First-principles data

[PBEsol] Hf2InN (space group R3m, No. 160), neutral Hf-on-In antisite (Hf_In), 28-atom cell, from the pure elements: defect formation energy = 0.85 eV
[LDA] LaY3N4 (space group Pm-3m) (remark: doubtful: it includes the strain energy of another functional's geometry): enthalpy of mixing ΔH_mix from the Fm-3m end members LaN and YN = 87.70 meV atom⁻¹
[PET-MAD-S 1.6 (machine-learned potential)] Ti5Nb3CN7 (space group Cm, No. 8), W substitutional on Ti (W_Ti) (site 3 of 4), 1 in 10: substitutional energy = 3.78 eV
[r2SCAN] PtCuAl, (110) thin film, about 8 Å thick, with Co for the outermost Cu: DOS within ~0.2 eV of EF = 0.453 states/eV per atom, near-EF spin polarization = -30.44 %, largest atomic spin magnetic moment = 2.086 μB
[PET-MAD-S 1.6 (machine-learned potential)] Ta3W2Mo2 (space group P-1): bulk modulus = 183 GPa
[r2SCAN] Ba3Ca3AsP5 (space group R3, No. 146): bulk modulus = 46 GPa
[PET-OMat-S (machine-learned potential)] Hf4TiN5 (space group I4/m), (001) surface, 4.5 Å film: specific surface energy = 1.19 J/m2
[HSE06] Pb3Sn2S4Se (space group I4mm), (100) surface, 4.2 Å film: mean nearest-neighbour distance = 2.680 Å, film thickness (nucleus to nucleus) = 2.353 Å, shortest interatomic contact = 2.641 Å
[r2SCAN] Ga3SiCPN2 (space group Pm): N–neighbour distance averaged over the 4 closest atoms = 1.966 Å, P–neighbour distance averaged over the 4 closest atoms = 2.229 Å
[PBEsol] AgCu4 (001) (space group C2/m, No. 12), 8.2 Å film: specific surface energy = 1.85 J/m2
[PBEsol] SrMoNiP2 (space group I-4m2, No. 119), neutral vacant P site (Va_P), 25-atom cell, from the pure elements: defect formation energy = 3.74 eV
[r2SCAN+rVV10] Hg2SSe (space group I-42d, No. 122): formation energy = -0.24 eV/atom